TM run on Ba1 Ca2 O1 P2 Sr1 (I4mm), +0.5% uniaxial strain along [001] finished: strain energy = 0.132 meV/atom, uniaxial stress (tension positive) = 0.462 GPa
WC run on Pb2SnS2Te (P-3m1), -1.2% uniaxial strain along [0001] finished: strain energy = 0.576 meV/atom, uniaxial stress (tension positive) = -0.543 GPa
BLYP+D3(BJ) run on Al1 Ga1 N1 P1 (R3m), -1% biaxial strain in the (0001) plane finished: strain energy = 2.125 meV/atom, avg. in-plane stress (+ = tension) = -2.097 GPa
DFT (LDA) run on Ge1 Mg1 O8 P2 (C2/m), -1% uniaxial strain along [001] finished: strain energy = 0.406 meV/atom, uniaxial stress (tension positive) = -1.291 GPa
PET-OMat-S (machine-learned potential) run on Ag3VTe4 (P-43m), +2% biaxial strain in the (110) plane, other dimensions held finished: strain energy = 4.151 meV/atom, avg. in-plane stress (+ = tension) = 0.855 GPa
TM run on ordered GaP0.2As0.8 (I-4m2), -0.8% biaxial strain in the (001) plane (remark: doubtful: the cell may not be fully relaxed) finished: strain energy = -0.872 meV/atom, avg. in-plane stress (+ = tension) = -0.943 GPa
r²SCAN+SOC run on InAl3SbAs3 (P3m1), -3% biaxial strain in the (10-10) plane finished: strain energy = 20.22 meV/atom, avg. in-plane stress (+ = tension) = -4.289 GPa
PET-OMat-S (machine-learned potential) run on Ba4 O5 Pb1 (I4), +1% biaxial strain in the (001) plane finished: strain energy = 1.674 meV/atom, avg. in-plane stress (+ = tension) = 1.210 GPa